Computed values

diffusion of the N vacancy along the Σ3 (111)[1-10] symmetric tilt grain boundary in rock-salt TiN | r²SCAN (remark: not checked against measurements) | defect formation energy at the boundary minus that of the same defect in bulk TiN: -0.08 eV